Calculations on H interstitial in a metal–insulator–metal stack of amorphous HfO2 with Pt(111) electrodes (1.9 Å from the outermost atomic plane of the electrode at interface 1, 9.9×10¹³ cm⁻²) with LAK (remark: one site in one model; run without spin; not checked against measurements) yield an E_f at the electrode's E_F (H2 molecule reference) of -0.76 eV. Calculations on loss of OH⁺ from gaseous La(OH)3⁺ to leave neutral La(OH)2 with ωB97M-V//ωB97X-D3(BJ) (remark: not checked against measurements) yield a 0 K dissociation energy of 9.06 eV.